Computed values

We ran DFT (LDA) on ordered In0.8Ga0.2P (I-4) (remark: without LO-TO splitting) and found that its highest zone-center phonon is 361 cm⁻¹.
We ran rigid-ion Morse (force field) on MgZnO2 (P4/mmm) (+1% uniaxial strain along [110]) and found that its volume is 9.3 Å³ per atom.
When Ba2AgCuAl6 (R-3m) is calculated with OFR2, the calculated band gap is 0.00 eV.
We ran DFT-PBEsol on Cd3Sc3As3SeS2 (Cm) and found that its volume is 26.6 Å³ per atom.